DFT results

NbC (niobium carbide) [Fm-3m, cubic], vacancy-assisted iridium migration, on Nb's site, paired with a vacancy of Nb / PBEsol on r2SCAN geometries (remark: the same calculation in r2SCAN missed its lab check; the ideal crystal is unstable in this method) / extrinsic diffusion activation energy (fixed vacancy concentration): 4.01 eV
ZrB2 (zirconium diboride) [P6/mmm, hexagonal], vacancy-assisted osmium migration, on Zr's site, paired with a vacancy of Zr / RPBE on r2SCAN geometries (remark: the same calculation in r2SCAN missed its lab check; may not be converged with the cell's size) / extrinsic diffusion activation energy (fixed vacancy concentration): 4.25 eV
RhAl (rhodium aluminide) [Pm-3m, cubic], vacancy-assisted yttrium migration, on Rh's site, paired with a vacancy of Rh / DFT-r2SCAN (remark: this method missed its lab check; may not be converged with the cell's size; an upper bound) / extrinsic diffusion activation energy (fixed vacancy concentration): 3.38 eV
Mo3Si [Pm-3n], Os migration by the vacancy mechanism, on Mo's site, paired with a vacancy of Mo / DFT-r2SCAN (remark: this method missed its lab check; an upper bound) / extrinsic diffusion activation energy (fixed vacancy concentration): 2.61 eV
IrAl [Pm-3m], K migration by the vacancy mechanism, on Ir's site, paired with a vacancy of Ir / PBEsol on r2SCAN geometries (remark: the same calculation in r2SCAN missed its lab check; an upper bound) / extrinsic diffusion activation energy (fixed vacancy concentration): 4.51 eV
Ta2N (ditantalum nitride) [P-31m, trigonal], vacancy-assisted germanium migration, on Ta's site, paired with a vacancy of Ta / PBEsol on r2SCAN geometries (remark: the same calculation in r2SCAN missed its lab check) / extrinsic diffusion activation energy (fixed vacancy concentration): 2.86 eV
WC (tungsten carbide) [P-6m2, hexagonal], vacancy-assisted calcium migration, on W's site, paired with a vacancy of W / DFT-r2SCAN (remark: this method missed its lab check; may not be converged with the cell's size) / extrinsic diffusion activation energy (fixed vacancy concentration): 2.87 eV
MoC (molybdenum monocarbide) [P-6m2, hexagonal], vacancy-assisted manganese migration, on Mo's site, paired with a vacancy of Mo / RPBE on r2SCAN geometries (remark: the same calculation in r2SCAN missed its lab check) / extrinsic diffusion activation energy (fixed vacancy concentration): 2.86 eV
niobium nitride Nb4N3 [I4/mmm, tetragonal], vacancy-assisted calcium migration, on Nb's site, paired with a vacancy of Nb / RPBE on r2SCAN geometries (remark: the same calculation in r2SCAN missed its lab check) / extrinsic diffusion activation energy (fixed vacancy concentration): 3.24 eV
ZrSi2 (zirconium disilicide) [Cmcm, orthorhombic], vacancy-assisted osmium migration, on Zr's site, paired with a vacancy of Zr, axes c < a < b / PBEsol on r2SCAN geometries (remark: the same calculation in r2SCAN missed its lab check; an upper bound) / extrinsic diffusion activation energy (fixed vacancy concentration): 3.53 eV
Ru-Ti compound RuTi [Pm-3m, cubic], vacancy-assisted rhenium migration, on Ti's site, paired with a vacancy of Ti / PBEsol on r2SCAN geometries (remark: the same calculation in r2SCAN missed its lab check; may not be converged with the cell's size) / extrinsic diffusion activation energy (fixed vacancy concentration): 3.52 eV
NbAl3 (niobium trialuminide) [I4/mmm, tetragonal], vacancy-assisted beryllium migration, on Al's site, paired with a vacancy of Al / DFT-r2SCAN (remark: this method missed its lab check) / extrinsic diffusion activation energy (fixed vacancy concentration): 1.37 eV
Ni2Al3 [P-3m1], Co migration by the vacancy mechanism, on Al's site, paired with a vacancy of Al / RPBE on r2SCAN geometries (remark: the same calculation in r2SCAN missed its lab check; an upper bound) / extrinsic diffusion activation energy (fixed vacancy concentration): 0.72 eV
titanium tantalum nitride TiTaN2 [I41/amd, tetragonal], vacancy-assisted diffusion of substitutional silver on nitrogen sites, an ordered alloy / optB86b-vdW on r2SCAN geometries (remark: the same calculation in r2SCAN missed its lab check) / extrinsic diffusion activation energy (fixed vacancy concentration): 2.25 eV
HfN [Fm-3m], Cd migration by the vacancy mechanism, on Hf's site, paired with a vacancy of Hf / optB86b-vdW on r2SCAN geometries (remark: the same calculation in r2SCAN missed its lab check) / extrinsic diffusion activation energy (fixed vacancy concentration): 4.25 eV
RuAl (ruthenium aluminide) [Pm-3m, cubic], vacancy-assisted antimony migration, starting from Sb on Ru's site and a vacancy of Ru, whose lowest pair has Sb moved to Al's site / RPBE on r2SCAN geometries (remark: the same calculation in r2SCAN missed its lab check; may not be converged with the cell's size; an upper bound) / extrinsic diffusion activation energy (fixed vacancy concentration): 2.06 eV
TaN (tantalum nitride) [P-6m2, hexagonal], vacancy-assisted cadmium migration, on N's site, paired with a vacancy of N / RPBE on r2SCAN geometries (remark: the same calculation in r2SCAN missed its lab check; may not be converged with the cell's size; a structure wasn't relaxed in its final electronic state) / extrinsic diffusion activation energy (fixed vacancy concentration): 2.56 eV
ZrC [Fm-3m], Bi migration by the vacancy mechanism, on Zr's site, paired with a vacancy of Zr / RPBE on r2SCAN geometries (remark: the same calculation in r2SCAN missed its lab check; an upper bound; a lower path may be missing) / extrinsic diffusion activation energy (fixed vacancy concentration): 2.43 eV
AuAl2 (purple plague) [Fm-3m, cubic], vacancy-assisted vanadium migration, on Al's site, paired with a vacancy of Al / optB86b-vdW on r2SCAN geometries (remark: the same calculation in r2SCAN missed its lab check) / extrinsic diffusion activation energy (fixed vacancy concentration): 0.86 eV
NbSi2 (niobium disilicide) [P6222, hexagonal], vacancy-assisted osmium migration, on Nb's site, paired with a vacancy of Nb / DFT-r2SCAN (remark: this method missed its lab check; an upper bound) / extrinsic diffusion activation energy (fixed vacancy concentration): 4.82 eV
Sc-Al compound ScAl [Pm-3m, cubic], vacancy-assisted ruthenium migration, on Al's site, paired with a vacancy of Al / PBEsol on r2SCAN geometries (remark: the same calculation in r2SCAN missed its lab check; the whole cell distorts, so it may depend on the cell's size; an upper bound) / extrinsic diffusion activation energy (fixed vacancy concentration): 2.61 eV
TiC (titanium carbide) [Fm-3m, cubic], vacancy-assisted bismuth migration, on C's site, paired with a vacancy of C / optB86b-vdW on r2SCAN geometries (remark: the same calculation in r2SCAN missed its lab check) / extrinsic diffusion activation energy (fixed vacancy concentration): 2.99 eV
tantalum aluminum carbide Ta2AlC [P63/mmc, hexagonal], vacancy-assisted vanadium migration, on Al's site, paired with a vacancy of Al / optB86b-vdW on r2SCAN geometries (remark: the same calculation in r2SCAN missed its lab check) / extrinsic diffusion activation energy (fixed vacancy concentration): 1.16 eV
TiSi [Pnma], Pt migration by the vacancy mechanism, on Ti's site, paired with a vacancy of Ti, axes b < c < a / optB86b-vdW on r2SCAN geometries (remark: the same calculation in r2SCAN missed its lab check) / extrinsic diffusion activation energy (fixed vacancy concentration): 2.68 eV
V2N (divanadium nitride) [P-31m, trigonal], vacancy-assisted iridium migration, on V's site, paired with a vacancy of V / optB86b-vdW on r2SCAN geometries (remark: the same calculation in r2SCAN missed its lab check) / extrinsic diffusion activation energy (fixed vacancy concentration): 2.14 eV
titanium aluminum nitride Ti2AlN [P63/mmc, hexagonal], vacancy-assisted palladium migration, on Al's site, paired with a vacancy of Al / RPBE on r2SCAN geometries (remark: the same calculation in r2SCAN missed its lab check) / extrinsic diffusion activation energy (fixed vacancy concentration): 0.79 eV
Ni2Si (dinickel silicide) [Pnma, orthorhombic], vacancy-assisted potassium migration, on Ni's site, paired with a vacancy of Ni, axes b < a < c / RPBE on r2SCAN geometries (remark: the same calculation in r2SCAN missed its lab check; an upper bound) / extrinsic diffusion activation energy (fixed vacancy concentration): 0.89 eV
Mo-Al compound Mo3Al [Pm-3n, cubic], vacancy-assisted silver migration, on Mo's site, paired with a vacancy of Mo / optB86b-vdW on r2SCAN geometries (remark: the same calculation in r2SCAN missed its lab check; an upper bound) / extrinsic diffusion activation energy (fixed vacancy concentration): 2.22 eV
NbB2 (niobium diboride) [P6/mmm, hexagonal], vacancy-assisted aluminum migration, on Nb's site, paired with a vacancy of Nb / RPBE on r2SCAN geometries (remark: the same calculation in r2SCAN missed its lab check) / extrinsic diffusion activation energy (fixed vacancy concentration): 4.95 eV
MoSi2 (molybdenum disilicide) [I4/mmm, tetragonal], vacancy-assisted niobium migration, on Mo's site, paired with a vacancy of Mo / PBEsol on r2SCAN geometries (remark: the same calculation in r2SCAN missed its lab check; may not be converged with the cell's size; a structure wasn't relaxed in its final electronic state; an upper bound) / extrinsic diffusion activation energy (fixed vacancy concentration): 6.20 eV
W2C (ditungsten carbide) [P-31m, trigonal], vacancy-assisted osmium migration, on W's site, paired with a vacancy of W / DFT-r2SCAN (remark: this method missed its lab check) / extrinsic diffusion activation energy (fixed vacancy concentration): 2.48 eV
IrO2 (iridium oxide) [P42/mnm, tetragonal], vacancy-assisted bismuth migration, on Ir's site, paired with a vacancy of Ir / PBEsol on r2SCAN geometries (remark: the same calculation in r2SCAN missed its lab check) / extrinsic diffusion activation energy (fixed vacancy concentration): 4.19 eV